DFT results

Within DFT (LDA), TaNb3V2N6 in P3m1, #156 ((0001)-plane biaxial strain: +1.5%) is found to have a near-Fermi-level density of states (DOS, window half-width ≈ 0.4 eV) of 0.205 states/eV per atom. Within DFT-PBEsol, Cu3AsSe4 in I-42m, #121 (-1.5% [001] uniaxial strain) is found to have a V/N of 21 Å^3/atom.